Calculated properties

ordered Cd0.4Hg0.2Zn0.4Se (R3m, No. 160) by HSE06 hybrid DFT => calculated smallest direct gap 1.048 eV, hole mass (harmonic mean over directions) 0.290 m_e
germanium(II) chloride (P2_12_12_1, No. 19) by HSE06 hybrid DFT => calculated smallest direct gap 3.401 eV
NaYBi2O6 (R3) by HSE06 hybrid DFT => calculated smallest direct gap 2.032 eV, hole mass (harmonic mean over directions) 1.142 m_e
ordered Sr0.5Ba0.5O2 (C2/m, No. 12) by HSE06 hybrid DFT => calculated smallest direct gap 4.101 eV